DFT results

Crystal & Symmetry & Theory & Volume [Å³ per atom] \\
\hline
Ni2AuAgSn4 & C2/m & DFT-PBEsol & 19.3 \\
PdTa₃ & Cmmm & DFT-PBEsol & 16.8 \\
Al₂Mn₄TaTi & P4/mmm & SevenNet-0 (machine-learned potential) & 13.4 \\
lanthanum lutetium oxide & R-3 & DFT-r2SCAN & 15.5 \\
In₆S₂Se₃Te & Cm & rVV10 & 30.7 \\
CaFeIrP₂ & I-4m2 & DFT-r2SCAN & 15.1 \\
Al₃O₂SY₉ & P-3m1 & DFT-PBEsol & 22.2 \\
CaNbO₃ & R3c & r2SCAN+D3(BJ)-ATM & 12.3 \\